r²SCAN run on Sc2NiIn2Sn4(1 0 0) surface (Cmmm), 6.3 Å thick layer finished: density of electronic states g(E) within roughly 0.2 eV on either side of the Fermi level = 0.645 states/eV per atom